{"compound": "InGaZnO4 in the amorphous phase", "system": "H atom (neighbours Zn at 1.65 Å (which has 3 O), In at 2.02 Å (5 O); nearest O at 2.51 and 2.53 Å; H at 1.91 Å) with the most spin in its sphere at an O vacancy holding two H (charge +1; as two H on metals; the missing O was bonded to 3 In and 1 Zn; nearest metals Zn at 1.7 Å, In at 2.3 Å, In at 2.3 Å, In at 2.5 Å and Zn at 3.0 Å)", "method": "HSE06 on r2SCAN geometries", "remark": "a learned potential made the glass; the structure isn't a minimum in HSE06; this form is never the stable one in HSE06", "net s spin on the atom (in its PAW sphere) [electrons]": 0.176}